formula  theory  remark  reaction energy (each species adsorbed separately) [eV]
the reaction SiClOC(CH3)(CHC(CH3)(O))* → SiOC(CH3)(CHC(CH3)(O))* + Cl* on Si-terminated PtSi(011) (axes b < a < c)  optB88-vdW//rev-vdW-DF2  not checked against measurements  0.04